Task: estimate the HSE06 result for FeMo₂O₄ [I4₁/amd, No. 141].
Answer: HSE06-calculated average altermagnetic (AM) splitting of opposite-spin bands 0.059 eV

Task: estimate the HSE06 result for YMoO₃ [Pnma, No. 62].
Answer: HSE06-calculated average altermagnetic (AM) splitting of opposite-spin bands 0.017 eV

Q: What does HSE06 give for GdMoO₃ [Pnma, No. 62]?
A: The HSE06-calculated average altermagnetic (AM) splitting of opposite-spin bands is 0.016 eV.

Task: estimate the a study of an altermagnet's splitting in HSE06 (with r²SCAN+U's k-mesh correction) result for Li2Fe3O5 [Pnna] (remark: from a coarse k-mesh).
Answer: HSE06-calculated average altermagnetic (AM) splitting of opposite-spin bands 0.498 eV

Task: estimate the a test of r²SCAN+U's magnetic order (no splitting calculated) result for VO₂ [Pbcn, No. 60] (remark: not an altermagnet).
Answer: HSE06-calculated average altermagnetic (AM) splitting of opposite-spin bands 0.000 eV

Q: What does HSE06 give for Fe2VO5 [C2/c]?
A: The HSE06-calculated average altermagnetic (AM) splitting of opposite-spin bands is 0.239 eV.

Q: What does HSE06 give for CoBr₂ [Pnnm, No. 58]?
A: The HSE06-calculated average altermagnetic (AM) splitting of opposite-spin bands is 0.074 eV.

Q: What does a test of r²SCAN+U's magnetic order (no splitting calculated) give for CsCeMnCl₇ [P4₂/mmc, No. 131] (remark: not an altermagnet)?
A: The HSE06-calculated average altermagnetic (AM) splitting of opposite-spin bands is 0.000 eV.